When the 180° domain wall parallel to (10-10) in Ga0.833La0.167N (wurtzite, P6_3mc) (the zigzag inversion boundary IDB*, one random arrangement of 216 sites) is calculated with PBEsol on r2SCAN+rVV10 geometries (remark: not checked against measurements), the wall energy is 198 mJ/m² and the mean barrier for uniform one-step translation of the domain wall without kinks or nuclei is 452 mJ/m².
We ran HSE06 on r2SCAN+rVV10 geometries on the 180° domain wall on (010) in polar orthorhombic (Pca21) Hf0.944Y0.028Nb0.028O2 (with the tetragonal pattern kept and the polar layers in register, one random arrangement of 216 sites) (remark: not checked against measurements) and found that its wall energy is 395 mJ/m².
When the 180° domain wall on (010) in polar orthorhombic (Pca21) HfO2 (with the tetragonal pattern reversed and the polar layers in register, which is locally Pbca, at +1% biaxial strain across the polar axis) is calculated with HSE06 on r2SCAN+rVV10 geometries (remark: not checked against measurements), the wall energy is 3.3 mJ/m².
When the 180° domain wall on (110) in polar orthorhombic (Pca21) ZrO2 (a twin that exchanges a and b, by the operation (b,a,-c)) is calculated with r2SCAN+rVV10 (remark: not checked against measurements), the wall energy is 497.6 mJ/m², the wall-migration barrier for the entire wall advancing one step, each O staying in its own cation tetrahedron is 37.8 mJ/m², the change in polarization across the wall, with oxygen staying in its cation tetrahedron is 107.4 μC/cm2 and the expansion perpendicular to the domain wall is 5 pm.
We ran r2SCAN on r2SCAN+rVV10 geometries on the 180° domain wall on (010) in polar orthorhombic (Pca21) Zr0.806Ti0.194O2 (with the tetragonal pattern kept and the polar layers in register, one random arrangement of 216 sites) (remark: not checked against measurements; the walls aren't all flat) and found that its wall energy is 55 mJ/m².